formula & system & method & remark & valence band maximum below the vacuum level [eV] \\
\hline
CaCl2 & sheet, -1.5% uniaxial strain in its plane, at right angles to a shortest lattice vector & HSE06@PBE & - & 9.2 \\
SnPtS3Se & sheet, +6% uniaxial strain along a shortest lattice vector & PBEsol & doubtful & 6.2 \\
TiPt2S2Se4 & atomically thin sheet, uniaxial ε = -1% along the shortest lattice translation & SCAN & doubtful & 5.7 \\
SnSe2 & sheet, +1% biaxial strain in its plane & PBEsol+D3(BJ) & - & 6.2 \\